Calculated properties

Task: estimate the WC result for the zirconium silicide Zr$_{3}$Si in #139.
Answer: calculated energy gap 0.00 eV
Measurements on Zr3Si (Ti3P type, P42/n) find a band gap of 0 eV (a metal, no gap).

Task: estimate the HSE03+SOC result for Al$_{3}$BP$_{3}$Sb in #25 (with the lattice vectors of Al$_{3}$BP$_{3}$As).
Answer: calculated energy gap 0.00 eV

Q: What does DD-r2SCANH give for the barium silver selenide BaAg$_{2}$Se$_{2}$ in #164?
A: The calculated energy gap is 1.90 eV.

Q: What does evGW@r2SCAN give for LiMgBN$_{2}$ in #119?
A: The calculated energy gap is 5.14 eV.

Q: What does GLLB-SC give for the strontium magnesium nitride SrMg$_{2}$N$_{2}$ in #164 (uniaxial strain ∥ [1$\bar{1}$00]: +0.75%)?
A: The calculated energy gap is 3.86 eV.

Task: estimate the vdW-DF-C09 result for ZrSnS4 in P3m1 (2 + 2 superlattice).
Answer: calculated energy gap 0.66 eV

Q: What does DD-RSH-CAM give for LiHfPtGa in F-43m?
A: The calculated energy gap is 1.52 eV.

Task: estimate the AM05 result for Ti5Ir in Cmmm.
Answer: calculated energy gap 0.00 eV